Computed values

- BiAlAg₂O₄ (space group P2/m): DFT (PBEsol) frequency of the lowest Γ-point optical mode (negative values denote imaginary frequencies) 44.69 cm-1, direction-averaged optical dielectric constant 6.812, mean long-wavelength refractive index 2.610
- GaCo₂Mn₄Si (space group P-4m2), under biaxial strain of +2.4% in the (001) plane, other dimensions fixed: MS-PBEl (remark: doubtful) net spin moment 0.62 μB per atom
- CsRb2PO4 (space group I-42m): DFT (PBEsol) effective mass of electrons 0.44 m₀
- SrAsH (space group R3m), biaxially strained by +1.5% in the (0001) plane: DFT (r2SCAN) effective mass of electrons 0.38 m₀